Computed values

Q: What does DFT (r2SCAN) give for Sc4MgPdGa2 [R-3m]?
A: The small-sphere absorption in water over the 400–700 nm range is 18 μm²/μm³ and the small-sphere absorption in water over the 700–1350 nm range is 5.5 μm²/μm³.